Calculated properties

[GGA-PBEsol] Hf₂ZrVN₄ (space group #187): resistivity at 300 K = 65 μΩ cm
[GGA-PBEsol] BaAuSi₃ (space group #107): resistivity at 300 K = 16 μΩ cm
[r²SCAN] MgPdAgIn (space group #216): resistivity at 300 K = 6 μΩ cm
[GGA-PBEsol] YNi₃Al₂ (space group #65), at the lattice parameters of YNi₃Ga₂: resistivity at 300 K = 16 μΩ cm
[r²SCAN] Zr₆AgIn (space group #200): resistivity at 300 K = 51 μΩ cm
[r²SCAN] AgAuSn (space group F-43m): resistivity at 300 K = 19 μΩ cm
[GGA-PBEsol] SrPtZn₂ (space group #160): resistivity at 300 K = 20 μΩ cm
[r²SCAN] PtAg₅ (space group #189): resistivity at 300 K = 3 μΩ cm
[GGA-PBEsol] TiNb₂MoN₄ (space group #25): resistivity at 300 K = 24 μΩ cm
[r²SCAN] ZrNiZnAl (space group #187): resistivity at 300 K = 37 μΩ cm
[r²SCAN] TaMoAs₂ (space group #44), +1% isotropic strain within the (100) plane: resistivity at 300 K = 28 μΩ cm
[r²SCAN] Pd2B (space group C2/m): resistivity at 300 K = 15 μΩ cm